Ti₂Cd (space group I4/mmm)
functional: DFT-PBEsol
theoretical band gap: 0.00 eV

BAl₂As₃ (space group Imm2)
functional: HSE06@PBE
theoretical band gap: 1.40 eV